With rSCAN, we obtain for Pb3C2Ge (P3m1) a density of states within about 0.2 eV of the Fermi energy of 0.207 states/eV per atom.
Calculations on orthorhombic PdCoGeSi (Pmn2₁) with PET-OMat-S (machine-learned potential) yield a formation energy of -0.37 eV per atom.
With LDA, we obtain for tetragonal CeAl₄ (I4/mmm) a magnetization M of 0.11 μB/atom.
Calculations on cubic BeAu (Pm3̄m) with PBEsol yield a mass per unit volume of 13.62 g/cc, an average distance from each atom to its closest neighbor of 2.536 Å, a lattice parameter a of 2.928 Å and an average of the 8 shortest interatomic distances from the Au site of 2.536 Å.
With r²SCAN, we obtain for GeSc2SeTe3 (Imm2) (+4.5% biaxial strain in the (100) plane) (remark: doubtful) an electron effective mass of 0.52 m0.
Calculations on orthorhombic ordered BaZr₀.₅Ti₀.₅Se₃ (Pmm2) with PBE yield a lattice parameter a of 5.185 Å, a length of lattice vector b of 10.25 Å, a cell parameter along the c axis of 5.280 Å, a mass per unit volume of 5.250 g/cc and an average distance from each atom to its closest neighbor of 2.732 Å.
With PBE, we obtain for GdCu (Pm-3m) a mean Fermi speed of 4.219 10⁵ m/s and a maximum spin magnetic moment on a single atom of 6.813 Bohr magnetons.
Calculations on R8 silicon (R3̄) with vdW-DF-C09 yield an isotropic aggregate VS of 4.979 km/s and an elastic-constant Debye temperature TD of 620.7 K. In the lab, Si (cubic, Fd-3m) shows a transverse speed of sound of 5.344 km/s (0 K). In the lab, Si (phase not stated) shows a Debye temperature of 645 K (low-temperature value).
With r²SCAN, we obtain for tetragonal tungsten digermanide (WGe₂) (I4/mmm) a V/N of 15.1 Å³ per atom.
With PBE, we obtain for trigonal HfZrGeO₆ (P3m1) a hole effective mass mh* harmonically averaged over directions of 0.995 m0, a polycrystalline shear modulus in the Voigt-Reuss-Hill approximation of 73.17 GPa, a Hill Young's modulus EH of 198.0 GPa, a C11 of 319.9 GPa and a C12 of 157.2 GPa.
Calculations on ZrPt3S4Se4 (P2/m) with r²SCAN+rVV10 yield a calculated smallest direct gap of 0.645 eV.
Calculations on CsCl-type IrAl (under 8 GPa) with r²SCAN yield a V/N of 13.0 Å³ per atom.